amorphous Ga-Zn oxide (Ga:Zn = 5:1), O atom (bonded to 2 Ga and 1 Zn at 1.81 to 1.96 Å), defect-free, quenched sample 6 | HSE06 on r²SCAN geometries (remark: such values missed their lab check; a learned potential made the glass) | ¹⁷O NMR quadrupolar coupling parameter C_Q: 5.38 MHz
amorphous In-Ga oxide (In:Ga = 1:5), O atom (bonded to 1 In and 2 Ga; 3.01 Å from the defect) (the lower in coupling of 2 such) at interstitial H (charge -1; as H on metal; nearest metals Ga at 1.5 Å, In at 2.5 Å, Ga at 2.8 Å, Ga at 2.9 Å and Ga at 3.2 Å) | DFT-r2SCAN (remark: such values missed their lab check; a learned potential made the glass; usually not the lowest form at this charge) | ¹⁷O NMR quadrupolar coupling parameter C_Q: 5.28 MHz | electric field gradient asymmetry parameter: 0.59
amorphous In-Ga-Zn oxide (In:Ga:Zn = 3:1:1), O atom (bonded to 3 In and 1 Ga; 2.77 Å from the defect) at an O vacancy holding two H (charge +2; as one H on metal and a hydroxyl; the missing O was bonded to 4 In; nearest metals In at 2.1 Å, In at 2.5 Å, In at 2.6 Å, In at 3.1 Å and In at 3.7 Å) | DFT-r2SCAN (remark: such values missed their lab check; a learned potential made the glass) | ¹⁷O NMR quadrupolar coupling parameter C_Q: -2.74 MHz | electric field gradient asymmetry parameter: 0.84
amorphous In-Ga-Zn oxide (In:Ga:Zn = 2:1:3), O atom (bonded to 1 In and 2 Ga; 3.00 Å from the defect) at an O vacancy holding two H (charge 0; as two H on metals; the missing O was bonded to 1 Ga and 3 Zn; nearest metals Zn at 1.9 Å, Zn at 2.0 Å, Zn at 2.5 Å, Ga at 3.2 Å and Zn at 3.3 Å) | LAK on r²SCAN geometries (remark: such values missed their lab check; a learned potential made the glass) | ¹⁷O NMR quadrupolar coupling parameter C_Q: 4.86 MHz
a-In-Zn-O (cation ratio In:Zn = 2:1), O atom (bonded to 3 In and 1 Zn at 1.95 to 2.26 Å), no defects, quench #6 | HSE06 on r²SCAN geometries (remark: such values missed their lab check; a learned potential made the glass) | ¹⁷O NMR quadrupolar coupling parameter C_Q: 2.18 MHz
amorphous mixed oxide of indium, gallium and zinc in the atomic proportions 5:1:6, O atom (bonded to 2 In and 1 Ga at 1.81 to 2.13 Å), no defects, quench #6 | HSE06 on r²SCAN geometries (remark: such values missed their lab check; a learned potential made the glass) | ¹⁷O NMR quadrupolar coupling parameter C_Q: 4.87 MHz
amorphous mixed oxide of indium, gallium and zinc in the atomic proportions 2:3:1, O atom (bonded to 2 In and 1 Ga; 2.94 Å from the defect) at interstitial H (charge -1; as a hydroxyl; nearest metals Ga at 2.3 Å, Ga at 2.4 Å, In at 2.7 Å, In at 2.8 Å and In at 3.0 Å) | LAK on r²SCAN geometries (remark: such values missed their lab check; a learned potential made the glass; metals trap two of the electrons, and in HSE06 such forms are almost never as stable as charge +1; includes a lasting rearrangement of the glass) | ¹⁷O NMR quadrupolar coupling parameter C_Q: -3.18 MHz
amorphous In-Zn oxide (In:Zn = 1:2), O atom (bonded to 1 In and 4 Zn; to 1 In and 3 Zn without the defect; 2.97 Å from the defect) at interstitial H (charge -1; as a hydroxyl; nearest metals Zn at 2.4 Å, In at 2.5 Å, Zn at 2.6 Å, In at 2.7 Å and Zn at 2.7 Å) | HSE06 on r²SCAN geometries (remark: such values missed their lab check; a learned potential made the glass; it may ionize in a larger cell; metals trap two of the electrons, and in HSE06 such forms are almost never as stable as charge +1) | ¹⁷O NMR quadrupolar coupling parameter C_Q: -2.99 MHz
a-InGaZnO₄ model prepared by cooling at 3 K/ps, O atom (bonded to 3 In and 1 Zn; 3.88 Å from the defect) at an O vacancy (charge +2; the missing O was bonded to 1 Ga and 2 Zn; nearest metals Zn at 2.2 Å, Ga at 2.7 Å, Zn at 2.8 Å, Zn at 3.0 Å and Ga at 3.5 Å) | HSE06 on r²SCAN geometries (remark: such values missed their lab check; a learned potential made the glass; includes a lasting rearrangement of the glass; the sign means little, as η is near 1) | ¹⁷O NMR quadrupolar coupling parameter C_Q: 1.77 MHz
amorphous Ga-Zn oxide (Ga:Zn = 1:1), O atom (bonded to 2 Ga and 2 Zn at 1.84 to 2.20 Å), defect-free, quenched sample 7 | DFT-r2SCAN (remark: such values missed their lab check; a learned potential made the glass; the sign means little, as η is near 1) | ¹⁷O NMR quadrupolar coupling parameter C_Q: 2.85 MHz | electric field gradient asymmetry parameter: 0.98
amorphous mixed oxide of indium, gallium and zinc in the atomic proportions 1:3:2, O atom (bonded to 1 In, 1 Ga and 1 Zn at 1.86 to 2.08 Å), no defects, quench #6 | HSE06 on r²SCAN geometries (remark: such values missed their lab check; a learned potential made the glass) | ¹⁷O NMR quadrupolar coupling parameter C_Q: 6.83 MHz
a-In-Zn-O (cation ratio In:Zn = 1:3), O atom (bonded to 1 In and 3 Zn at 1.96 to 2.37 Å), no defects, quench #6 | DFT-r2SCAN (remark: such values missed their lab check; a learned potential made the glass) | ¹⁷O NMR quadrupolar coupling parameter C_Q: -1.89 MHz | electric field gradient asymmetry parameter: 0.57